First-principles data

ordered Ge0.5Si0.5O2 [Fmmm], at 16 GPa by GLLB-SC (remark: doubtful) -> harmonic mean of the directional hole effective masses 2.644 mₑ
WTe2, sheet by PBE -> CBM depth below vacuum 3.6 eV
AgZn [P-6m2] by LDA -> B0 122 GPa
tungstia [Pm-3m], +1.6% biaxial strain in the (001) plane by PBEsol -> strain energy Es 13.74 meV/atom, mean in-plane stress (negative in compression) 9.975 GPa